We ran r²SCAN on HSE06 geometries on F on O's site next to Mg on Hf's site in HfO2 (Pca21) (charge 0, spin 1/2, on the O site with 3 Hf at a mean 2.10 Å, about C1 symmetry, nucleus: O with 1 Mg at 2.10 Å and 2 Hf at 2.24 to 2.27 Å, with the most spin) (remark: this charge is never the stable one; the electron may be partly the host's own) and found that its ¹⁷O C_Q is -12.9 MHz and its integrated spin magnetization in the atom's Voronoi volume is 0.765 electrons.

When Mg on Al's site next to Y on Al's site in α-Al2O3 (R-3c) (charge +1, spin 1, about C1 symmetry, nucleus: O with 3 Al at 1.88 to 2.13 Å, with the most spin) is calculated with r²SCAN on HSE06 geometries, the ¹⁷O C_Q is -10.2 MHz and the integrated spin magnetization in the atom's Voronoi volume is 0.637 electrons.

We ran r²SCAN on HSE06 geometries on zirconium-site cadmium (CdZr) in monoclinic zirconia (P2₁/c, monoclinic) (charge -1, spin 1/2, about C1 symmetry, nucleus: O with 3 Zr at 2.14 to 2.24 Å and 1 Cd at 2.34 Å, 2.68 Å from the atom with the most spin) (remark: this charge is never the stable one) and found that its ¹⁷O C_Q is -1.02 MHz and its integrated spin magnetization in the atom's Voronoi volume is 0.035 electrons.

When the calcium-tin pair (CaGa–SnGa) in beta-gallium oxide (C2/m, monoclinic) (charge +1, spin 1/2, on the Ga site with 6 O at a mean 2.00 Å and the Ga site with 6 O at a mean 2.00 Å, about C1 symmetry, nucleus: O with 2 Ga at 1.90 to 2.06 Å and 1 Ca at 2.30 Å, with the most spin) is calculated with r²SCAN on HSE06 geometries, the ¹⁷O C_Q is -11.2 MHz and the integrated spin magnetization in the atom's Voronoi volume is 0.703 electrons.